Formula & Symmetry & Case & Method & Remark & Result \\
\hline
AgCa$_{2}$Si$_{3}$ & Fmmm & r²SCAN geometry, a < b < c setting & r2SCAN with spin–orbit coupling + Boltzmann transport with a constant mean free path & the same calculation in r2SCAN missed its lab check; the mean Hall coefficient's sign depends on the scattering that is assumed; so anisotropic that a polycrystal's value can lie far from the mean & initial slope dρ_H/dB of the ordinary Hall resistivity for B ∥ a at 295 K (negative if electron-like) -2.19 ×10⁻¹⁰ m³/C; normal Hall coefficient at 295 K (low field along b, negative for n-type conduction) -16.7 ×10⁻¹⁰ m³/C; ordinary Hall resistivity per unit field ρ$_{H}$/B at 295 K for weak B along c (negative for electron-like conduction) 13.6 ×10⁻¹⁰ m³/C; 295 K ordinary Hall coeff. (low field, avg. over directions, − for electrons, + for holes) -1.77 ×10⁻¹⁰ m³/C \\
GaIrLi$_{2}$ & F$\bar{4}$3m & at the r2SCAN equilibrium geometry & HSE06 + Boltzmann transport with a constant relaxation time & the same calculation in r2SCAN missed its lab check on Hall coefficients for a constant mean free path; the mean Hall coefficient's sign depends on the scattering that is assumed & ordinary R$_{H}$ at 295 K (low-field limit, negative if electron-like) 0.228 ×10⁻¹⁰ m³/C \\
γ-TiAl & P4/mmm & r2SCAN structure & HSE06 + Boltzmann transport with a constant relaxation time & the same calculation in r2SCAN missed its lab check on Hall coefficients for a constant mean free path; a component's sign depends on the scattering that is assumed & initial slope dρ_H/dB of the ordinary Hall resistivity for B ∥ a at 295 K (negative if electron-like) -0.669 ×10⁻¹⁰ m³/C; ordinary Hall resistivity per unit field ρ$_{H}$/B at 295 K for weak B along c (negative for electron-like conduction) -0.446 ×10⁻¹⁰ m³/C; 295 K ordinary Hall coeff. (low field, avg. over directions, − for electrons, + for holes) -0.594 ×10⁻¹⁰ m³/C \\
Mo$_{3}$S$_{4}$ & R$\bar{3}$ & at the r2SCAN equilibrium geometry & HSE06 + Boltzmann transport with a constant mean free path & the same calculation in r2SCAN missed its lab check; the mean Hall coefficient's sign depends on the scattering that is assumed & initial slope dρ_H/dB of the ordinary Hall resistivity for B ∥ a at 295 K (negative if electron-like) -7.52 ×10⁻¹⁰ m³/C; ordinary Hall resistivity per unit field ρ$_{H}$/B at 295 K for weak B along c (negative for electron-like conduction) -8.08 ×10⁻¹⁰ m³/C; 295 K ordinary Hall coeff. (low field, avg. over directions, − for electrons, + for holes) -7.71 ×10⁻¹⁰ m³/C \\
tetragonal Si$_{2}$Y & - & at the r2SCAN equilibrium geometry & r2SCAN with spin–orbit coupling + Boltzmann transport with a constant relaxation time & the same calculation in r2SCAN missed its lab check on Hall coefficients for a constant mean free path & initial slope dρ_H/dB of the ordinary Hall resistivity for B ∥ a at 295 K (negative if electron-like) -0.245 ×10⁻¹⁰ m³/C; ordinary Hall resistivity per unit field ρ$_{H}$/B at 295 K for weak B along c (negative for electron-like conduction) -3.56 ×10⁻¹⁰ m³/C; 295 K ordinary Hall coeff. (low field, avg. over directions, − for electrons, + for holes) -1.35 ×10⁻¹⁰ m³/C \\
Hf$_{3}$Sb & I$\bar{4}$ & at the r2SCAN equilibrium geometry & r2SCAN with spin–orbit coupling + Boltzmann transport with a constant mean free path & the same calculation in r2SCAN missed its lab check; so anisotropic that a polycrystal's value can lie far from the mean & initial slope dρ_H/dB of the ordinary Hall resistivity for B ∥ a at 295 K (negative if electron-like) -8.70 ×10⁻¹⁰ m³/C; ordinary Hall resistivity per unit field ρ$_{H}$/B at 295 K for weak B along c (negative for electron-like conduction) -4.87 ×10⁻¹⁰ m³/C; 295 K ordinary Hall coeff. (low field, avg. over directions, − for electrons, + for holes) -7.42 ×10⁻¹⁰ m³/C \\
Ir$_{2}$Lu$_{5}$ & C2/c & r2SCAN-relaxed structure, b < c < a & LAK + Boltzmann transport with a constant relaxation time & the same calculation in r2SCAN missed its lab check on Hall coefficients for a constant mean free path & 295 K ordinary Hall coeff. (low field, avg. over directions, − for electrons, + for holes) -6.45 ×10⁻¹⁰ m³/C \\
NbRhSi & Pnma & structure optimized with r2SCAN, axes chosen so that c > a > b & r2SCAN with spin–orbit coupling + Boltzmann transport with a constant relaxation time & the same calculation in r2SCAN missed its lab check on Hall coefficients for a constant mean free path; the mean Hall coefficient's sign depends on the scattering that is assumed & initial slope dρ_H/dB of the ordinary Hall resistivity for B ∥ a at 295 K (negative if electron-like) -4.07 ×10⁻¹⁰ m³/C; normal Hall coefficient at 295 K (low field along b, negative for n-type conduction) -0.021 ×10⁻¹⁰ m³/C; ordinary Hall resistivity per unit field ρ$_{H}$/B at 295 K for weak B along c (negative for electron-like conduction) -21.7 ×10⁻¹⁰ m³/C; 295 K ordinary Hall coeff. (low field, avg. over directions, − for electrons, + for holes) -8.59 ×10⁻¹⁰ m³/C \\